First-principles data

monoclinic ZrO2(-111) hydroxylated to 4.5 bridged OH groups/nm², surface O atom (bonded to 3 Zr, and to Ru of the adsorbate; 1.0 Å below the adsorbate-free surface's top heavy atom) beside intact adsorbed RuO4, coverage = 0.75/nm2 by r2SCAN ΔSCF on r2SCAN+rVV10 geometries (remark: its lab check passed, but had no case like this; a bond of the surface opens) -> binding energy Eb of the oxygen 1s level with respect to the vacuum level of the surface without adsorbates (calibrated to one measured line) 534.63 eV, O 1s binding energy shift relative to the substrate peak -0.03 eV, O 1s BE shift from the substrate line (initial-state part only) 0.45 eV, O 1s core-level shift from the substrate line (final-state part only) -0.48 eV
amorphous InGaZnO4 with 6.9 OH per nm², surface O atom (bonded to Zn and Ga, and to Si of the adsorbate; 0.5 Å below the adsorbate-free surface's top heavy atom) beside reacted Si2Cl6 (split into Cl5Si2 (on O) and Cl (on Ga)), coverage 0.86 per nm² by r2SCAN ΔSCF on r2SCAN+rVV10 geometries (remark: its lab check passed, but had no case like this; one small patch, and a learned potential made the glass; the surface is metastable, as it has a lower form; other products may be lower) -> binding energy Eb of the oxygen 1s level with respect to the vacuum level of the surface without adsorbates (calibrated to one measured line) 536.45 eV, O 1s binding energy shift relative to the substrate peak 1.90 eV, O 1s BE shift from the substrate line (initial-state part only) 1.14 eV, O 1s core-level shift from the substrate line (final-state part only) 0.76 eV
amorphous Al2O3 between Mo(110) electrodes with 6.2 more O per nm², O atom (bonded to 3 Al at 1.73 to 1.95 Å; 3.4 Å into the amorphous Al2O3 from the electrode's outer plane) in a stack by PBEsol ΔSCF on r2SCAN geometries (remark: atoms' shifts narrowly missed their lab check; one small model of the interface; the stack has a lower, rebuilt form; the oxide's binding energies are probably too high) -> Fermi-level-referenced O 1s binding energy (calibrated with one measured line) 531.52 eV
hydroxylated α-Al2O3(0001), with 15.3 bridging OH per nm², surface O atom (bonded to H and 2 Al, and to Hf of the adsorbate; donating 2 H bonds to O; 0.1 Å above the adsorbate-free surface's top heavy atom; one of 2 alike) beside the adsorbed product of the step O-H* + Hf(NEt2)4 → O-Hf(NEt2)3* + HNEt2, coverage 0.73 per nm² by PBEsol ΔSCF on r2SCAN+rVV10 geometries (remark: its lab check passed, but had no case like this; the product may have lower forms) -> binding energy Eb of the oxygen 1s level with respect to the vacuum level of the surface without adsorbates (calibrated to one measured line) 535.65 eV, O 1s binding energy shift relative to the substrate peak 1.31 eV
α-quartz SiO2(0001) with 9.7 geminal silanols per nm², surface O atom (bonded to Si, and to Sn of the adsorbate; accepting an H bond from O; 0.1 Å above the adsorbate-free surface's top heavy atom) beside reacted Sn(NMe2)4 (turned into C8H26N4Sn (with H2 from the slab, on O)), coverage 0.70 per nm² by PBEsol ΔSCF on r2SCAN+rVV10 geometries (remark: its lab check passed, but had no case like this; other products may be lower) -> binding energy Eb of the oxygen 1s level with respect to the vacuum level of the surface without adsorbates (calibrated to one measured line) 537.23 eV, O 1s binding energy shift relative to the substrate peak -0.75 eV
clean Cu(111) surface, O atom (bonded to H and C) of intact adsorbed CF3COOH, coverage = 1.14/nm2 by PBEsol ΔSCF on r2SCAN+rVV10 geometries (remark: its lab check passed, but had no case like this) -> O 1s XPS peak position on a Fermi-referenced binding-energy scale calibrated with one measured line 533.56 eV
monoclinic HfO2(010) between TiN(001) electrodes with 3.7 more O per nm², O atom (bonded to 2 Hf at 1.98 to 2.00 Å and 1 La at 2.21 Å; bonded to the added La; 2.4 Å into the monoclinic HfO2(010) from the electrode's outer plane) at La on Ti's site (0.5 Å outside the electrode's outer plane) in a stack by PBEsol ΔSCF on r2SCAN geometries (remark: atoms' shifts narrowly missed their lab check; one small model of the interface; the oxide's binding energies are probably too high) -> Fermi-level-referenced O 1s binding energy (calibrated with one measured line) 530.47 eV
OH-terminated amorphous HfO2 (6.7 OH nm⁻²), surface O atom (bonded to H and Hf, and to Mo of the adsorbate; 1.9 Å below the adsorbate-free surface's top heavy atom) beside intact adsorbed MoO2Cl2, coverage = 0.84/nm2 by HSE06 ΔSCF on r2SCAN+rVV10 geometries (remark: its lab check passed, but had no case like this; one small patch, and a learned potential made the glass) -> binding energy Eb of the oxygen 1s level with respect to the vacuum level of the surface without adsorbates (calibrated to one measured line) 536.37 eV, O 1s binding energy shift relative to the substrate peak 2.03 eV